Crystal, Case, Functional, Remark, "Closest H···F contact, H of the molecule to F of an inhibitor [Å]", "z(Hf, precursor) − z(top heavy atom, undisturbed layer) [Å]", net Bader charge on the adsorbed molecule [e]
amorphous Si3N4 with 4.3 NH2 and 4.3 NH per nm², "(cyclopentadienyl)tris(dimethylamido)hafnium adsorbed on a full inhibitor layer of hexafluoroacetylacetone (enol) (bound by Hhfac + NH2* → C5HO2F6* + NH3; 1.7 per nm²), less one molecule per cell,, 1.16 nm² cell", r²SCAN+rVV10, one patch of a glass that a learned potential made; the slab has a lower form, 2.43, 0.2, 0.03